First-principles data

Crystal, Space group, Case, Method, Remark, Result
intermetallic MoAgNi₂, I4̄m2, -, HSE, -, energy of formation 0.54 eV/atom
CdZn₃Te₃S, Amm2, -, GGA-PBEsol, -, volume 27.0 Å³/atom
SnSi₂Ge₃, Cm, -2% isotropic strain within the (001) plane, GFN1-xTB (tight binding), -, "energy relative to the unstrained cell 7.468 meV/atom; mean in-plane stress, positive in tension -2.399 GPa"
barium scandium oxide BaSc₂O₂, I4/mmm, -, r2SCAN-L, -, volume 24.4 Å³/atom
tin titanium telluride SnTiTe₄, P2/m, -, rVV10, -, calculated band gap 0.00 eV
BeCd₃Se₂Te₂, Pmm2, -, HSE, -, calculated smallest direct gap 1.559 eV
intermetallic Sr₂EuCaMg₂, I4/mmm, -, MACE-MPA-0 (machine-learned potential), not the ground state, volume 39.2 Å³/atom
Ca₂Na₂SeTeF₂, P4mm, -, SevenNet-0 (machine-learned potential), without LO-TO splitting, top optical phonon 309 cm-1
Sc2YN3, P-3m1, -, r²SCAN, without LO-TO splitting, top optical phonon 634 cm-1
potassium lead iridium hydride KPbIrH₆, P3m1, -, PET-OMat-S (machine-learned potential), doubtful: it relaxed to a cell whose proportions differ from the given one's by over 8%, energy of formation -0.17 eV/atom
HfZrMn₂Fe₂P₄, C222, -, HSE, -, volume 12.6 Å³/atom
Y2Zr4Pt5Rh, I4/mmm, -, HSE, -, volume 19.6 Å³/atom
ZrNbAs, I4/mmm, -, optB88-vdW, -, density of states within about 0.2 eV of the Fermi level 0.554 states/eV per atom
intermetallic InAuNiSn, P3m1, -, r²SCAN, -, lattice constant a 4.152 Å; lattice constant c 5.237 Å; density 10.39 g/cm³; mean distance to the nearest neighbour 2.625 Å
HfTi₃C₂N₂, P4/mmm, -, HSE, -, calculated band gap 0.00 eV
PbTiF6, Fm-3m, +1.5% uniaxial strain along [001], GGA-PBEsol, -, volume 20.3 Å³/atom